First-principles data

CsRb2GaF6 in P-1 by DFT-PBEsol => mean bond length at the Cs site for 6-fold coordination 2.857 angstrom
Cs2InO4Tl in P2/m by DFT-r2SCAN => mean bond length at the Cs site for 6-fold coordination 3.008 angstrom